Simulation summary

Formula, System, Theory, Remark, log10 of the thermal desorption rate constant k_des in s⁻¹ at 200 °C, log10 of the thermal desorption rate constant k_des in s⁻¹ at 300 °C, log10 of the thermal desorption rate constant k_des in s⁻¹ at 400 °C
"Al(CH₃)Cl₂ adsorbed on the Al/Cu-terminated (001) surface of η2-CuAl, indexed with b < c < a", -, detailed balance with unit sticking on rev-vdW-DF2, this method missed its lab check on binding energies, -3.8, -0.2, 2.3
adsorbed Al(CH₃)Cl₂ on Al/Ru-terminated RuAl(110), -, detailed balance with unit sticking on rev-vdW-DF2, this method missed its lab check on binding energies, -4.7, -1.0, 1.7
Al(Me-amd)Cl₂ adsorbed on Al-terminated NiAl(100), "Me-amd: N,N'-dimethylacetamidinate", detailed balance with unit sticking on r²SCAN+rVV10//rev-vdW-DF2, the same calculation in rev-vdW-DF2 missed its lab check on binding energies, -17.8, -10.9, -6.1